Simulation summary

We ran r²SCAN+rVV10 on amorphous Si60C40 at 2.266 g/cm³ (remark: a learned potential made the glass) and found that its harmonic heat capacity (500 K) is 0.971 J/(g K) and its harmonic heat capacity (600 K) is 1.02 J/(g K). When Co50Ti50 glass is calculated with DFT (r2SCAN) (remark: a learned potential made the glass), the harmonic heat capacity (100 K) is 0.266 J/(g K), the harmonic heat capacity (150 K) is 0.353 J/(g K), the harmonic heat capacity (200 K) is 0.397 J/(g K), the harmonic heat capacity (250 K) is 0.420 J/(g K), the harmonic heat capacity (300 K) is 0.433 J/(g K) and the harmonic heat capacity (400 K) is 0.448 J/(g K). When amorphous Sr31B28Al23Si18 oxynitride with 42% N is calculated with r²SCAN+rVV10 (remark: a learned potential made the glass), the harmonic heat capacity (100 K) is 0.236 J/(g K), the harmonic heat capacity (150 K) is 0.350 J/(g K), the harmonic heat capacity (200 K) is 0.445 J/(g K), the harmonic heat capacity (250 K) is 0.522 J/(g K), the harmonic heat capacity (300 K) is 0.586 J/(g K) and the harmonic heat capacity (400 K) is 0.679 J/(g K). We ran r²SCAN+rVV10 on 90.3SiO2·7.2TiO2·2.6Al2O3 glass (remark: a learned potential made the glass) and found that its harmonic heat capacity (500 K) is 0.957 J/(g K) and its harmonic heat capacity (600 K) is 1.02 J/(g K). When amorphous Si34Ge26Te40 is calculated with r²SCAN+rVV10 (remark: a learned potential made the glass), the harmonic heat capacity (100 K) is 0.192 J/(g K), the harmonic heat capacity (150 K) is 0.236 J/(g K), the harmonic heat capacity (200 K) is 0.262 J/(g K), the harmonic heat capacity (250 K) is 0.277 J/(g K), the harmonic heat capacity (300 K) is 0.287 J/(g K) and the harmonic heat capacity (400 K) is 0.298 J/(g K). We ran r²SCAN+rVV10 on 67.4SiO2·25.7MgO·7B2O3 glass (remark: a learned potential made the glass) and found that its harmonic heat capacity (100 K) is 0.282 J/(g K), its harmonic heat capacity (150 K) is 0.444 J/(g K), its harmonic heat capacity (200 K) is 0.579 J/(g K), its harmonic heat capacity (250 K) is 0.691 J/(g K), its harmonic heat capacity (300 K) is 0.784 J/(g K) and its harmonic heat capacity (400 K) is 0.924 J/(g K). When 50Ta2O5·30Nb2O5·20Bi2O3 glass is calculated with r²SCAN+rVV10 (remark: a learned potential made the glass), the harmonic heat capacity (500 K) is 0.370 J/(g K) and the harmonic heat capacity (600 K) is 0.383 J/(g K). We ran r²SCAN+rVV10 on 83HfO2·17Ta2O5 glass (remark: a learned potential made the glass) and found that its harmonic heat capacity (500 K) is 0.326 J/(g K) and its harmonic heat capacity (600 K) is 0.337 J/(g K). We ran r²SCAN+rVV10 on 32.8GeO2·30.5SnO2·13In2O3·23.7ZnO glass (remark: a learned potential made the glass) and found that its harmonic heat capacity (100 K) is 0.183 J/(g K), its harmonic heat capacity (150 K) is 0.267 J/(g K), its harmonic heat capacity (200 K) is 0.332 J/(g K), its harmonic heat capacity (250 K) is 0.382 J/(g K), its harmonic heat capacity (300 K) is 0.418 J/(g K) and its harmonic heat capacity (400 K) is 0.466 J/(g K). We ran r²SCAN+rVV10 on 55Ta2O5·45TiO2 glass (remark: a learned potential made the glass) and found that its harmonic heat capacity (500 K) is 0.408 J/(g K) and its harmonic heat capacity (600 K) is 0.423 J/(g K). When Ge29As34S37 glass is calculated with r²SCAN+rVV10 (remark: a learned potential made the glass), the harmonic heat capacity (500 K) is 0.413 J/(g K) and the harmonic heat capacity (600 K) is 0.417 J/(g K). We ran r²SCAN+rVV10 on 70GeO2·30ZrO2 glass (remark: a learned potential made the glass) and found that its harmonic heat capacity (500 K) is 0.588 J/(g K) and its harmonic heat capacity (600 K) is 0.613 J/(g K). When 69.9HfO2·20.8MgO·5.5Nb2O5·3.8Al2O3 glass is calculated with r²SCAN+rVV10 (remark: a learned potential made the glass), the harmonic heat capacity (100 K) is 0.132 J/(g K), the harmonic heat capacity (150 K) is 0.201 J/(g K), the harmonic heat capacity (200 K) is 0.257 J/(g K), the harmonic heat capacity (250 K) is 0.299 J/(g K), the harmonic heat capacity (300 K) is 0.330 J/(g K) and the harmonic heat capacity (400 K) is 0.370 J/(g K). When Ge37Te63 glass is calculated with r²SCAN+rVV10 (remark: a learned potential made the glass), the harmonic heat capacity (100 K) is 0.184 J/(g K), the harmonic heat capacity (150 K) is 0.208 J/(g K), the harmonic heat capacity (200 K) is 0.218 J/(g K), the harmonic heat capacity (250 K) is 0.223 J/(g K), the harmonic heat capacity (300 K) is 0.226 J/(g K) and the harmonic heat capacity (400 K) is 0.229 J/(g K). When 70.1HfO2·29.9Y2O3 glass is calculated with r²SCAN+rVV10 (remark: a learned potential made the glass), the harmonic heat capacity (100 K) is 0.139 J/(g K), the harmonic heat capacity (150 K) is 0.208 J/(g K), the harmonic heat capacity (200 K) is 0.260 J/(g K), the harmonic heat capacity (250 K) is 0.298 J/(g K), the harmonic heat capacity (300 K) is 0.325 J/(g K) and the harmonic heat capacity (400 K) is 0.359 J/(g K). When 53.7In2O3·37.4SnO2·8.9Al2O3 glass is calculated with r²SCAN+rVV10 (remark: a learned potential made the glass), the harmonic heat capacity (500 K) is 0.445 J/(g K) and the harmonic heat capacity (600 K) is 0.459 J/(g K). We ran DFT (r2SCAN) on Fe53Co31B16 glass (remark: a learned potential made the glass) and found that its harmonic heat capacity (100 K) is 0.232 J/(g K), its harmonic heat capacity (150 K) is 0.328 J/(g K), its harmonic heat capacity (200 K) is 0.384 J/(g K), its harmonic heat capacity (250 K) is 0.418 J/(g K), its harmonic heat capacity (300 K) is 0.440 J/(g K) and its harmonic heat capacity (400 K) is 0.465 J/(g K). When As33Sb32Te35 glass is calculated with r²SCAN+rVV10 (remark: a learned potential made the glass), the harmonic heat capacity (100 K) is 0.181 J/(g K), the harmonic heat capacity (150 K) is 0.205 J/(g K), the harmonic heat capacity (200 K) is 0.215 J/(g K), the harmonic heat capacity (250 K) is 0.220 J/(g K), the harmonic heat capacity (300 K) is 0.223 J/(g K) and the harmonic heat capacity (400 K) is 0.226 J/(g K). We ran r²SCAN+rVV10 on 80TeO2-10Li2O-10Nb2O5 glass (mol%) (remark: a learned potential made the glass) and found that its harmonic heat capacity (100 K) is 0.196 J/(g K), its harmonic heat capacity (150 K) is 0.277 J/(g K), its harmonic heat capacity (200 K) is 0.338 J/(g K), its harmonic heat capacity (250 K) is 0.383 J/(g K), its harmonic heat capacity (300 K) is 0.417 J/(g K) and its harmonic heat capacity (400 K) is 0.460 J/(g K). We ran r²SCAN+rVV10 on 67HfO2·33SrO glass (remark: a learned potential made the glass) and found that its harmonic heat capacity (100 K) is 0.139 J/(g K), its harmonic heat capacity (150 K) is 0.199 J/(g K), its harmonic heat capacity (200 K) is 0.244 J/(g K), its harmonic heat capacity (250 K) is 0.276 J/(g K), its harmonic heat capacity (300 K) is 0.300 J/(g K) and its harmonic heat capacity (400 K) is 0.329 J/(g K). When Ga6Ge37As26S31 glass is calculated with r²SCAN+rVV10 (remark: a learned potential made the glass), the harmonic heat capacity (100 K) is 0.242 J/(g K), the harmonic heat capacity (150 K) is 0.310 J/(g K), the harmonic heat capacity (200 K) is 0.347 J/(g K), the harmonic heat capacity (250 K) is 0.367 J/(g K), the harmonic heat capacity (300 K) is 0.380 J/(g K) and the harmonic heat capacity (400 K) is 0.393 J/(g K). We ran r²SCAN+rVV10 on 39Al2O3·30.5La2O3·30.5HfO2 glass (remark: a learned potential made the glass) and found that its harmonic heat capacity (500 K) is 0.475 J/(g K) and its harmonic heat capacity (600 K) is 0.492 J/(g K). When Co82Si6B12 glass is calculated with DFT (r2SCAN) (remark: a learned potential made the glass), the harmonic heat capacity (500 K) is 0.463 J/(g K) and the harmonic heat capacity (600 K) is 0.470 J/(g K). When 46.5In2O3·42.5ZnO·11Ga2O3 glass is calculated with r²SCAN+rVV10 (remark: a learned potential made the glass), the harmonic heat capacity (100 K) is 0.184 J/(g K), the harmonic heat capacity (150 K) is 0.265 J/(g K), the harmonic heat capacity (200 K) is 0.326 J/(g K), the harmonic heat capacity (250 K) is 0.369 J/(g K), the harmonic heat capacity (300 K) is 0.400 J/(g K) and the harmonic heat capacity (400 K) is 0.439 J/(g K).